Calculated properties

compound; system; theory; remark; charge state stable for all Fermi levels in the Si band gap [e]
Si dangling bond (backed by three O) with added H near the interface of SiO2 on Si(001) under 1.5% biaxial tension; 3.6 Å into the amorphous SiO2 from interface 2; HISS; "one site in one model; shallow levels aren't counted; a lower structure may be missing"; 0.00
H_i in the interfacial region of Si3N4 on Si(111); 0.3 Å into the Si from interface 1, bonded to 1 N at charge +1, bonded to 1 Si at charge -1; r2SCAN; "one site in one model; shallow levels aren't counted; its depth differs with its charge"; 1
interstitial O near the interface of Hf0.5Zr0.5O2/SiO2 on Si(001); 1.9 Å into the amorphous Hf0.5Zr0.5O2 from interface 3, the second interface of SiO2 with Hf0.5Zr0.5O2, bonded to 1 Hf + 1 O + 1 Zr at charge 0, bonded to 1 Hf + 1 Zr at charge -2; r2SCAN; "one site in one model; shallow levels aren't counted; includes a wider rearrangement of the stack; the defect moves or rebonds away from this site; its depth differs with its charge"; -2
a regular Si atom (as a self-trapping site) near the interface of La-doped HfO2/SiO2 on Si(001); 1.6 Å into the amorphous SiO2 from interface 2, the first interface of SiO2 with HfO2, at a site bonded to 4 O; TASK; "one site in one model; shallow levels aren't counted"; 0.00